interstitial-type H defect near the boundary of non-crystalline Al2O3 on non-crystalline InGaZn4O7, host a-Al2O3, depth from interface 2: 1.5 Å, bonded neighbors: 1 O at q = +1, 2 Al at q = -1 | TASK (remark: one site in one model; its depth differs with its charge; the same calculation in HSE06 missed its lab check) | effective correlation energy U_eff at charge state 0: -4.49 eV
an O vacancy near the interface of amorphous SiO2 on amorphous InGaZnO4, 6.4 Å into the amorphous InGaZnO4 from interface 1, at a site bonded to 1 Ga + 1 In + 1 Zn | HISS (remark: one site in one model; a nearby site is lower; a lower state of another sort isn't counted; a lower structure may be missing; the same calculation in HSE06 missed its lab check) | effective correlation energy U_eff at charge state +1: -1.05 eV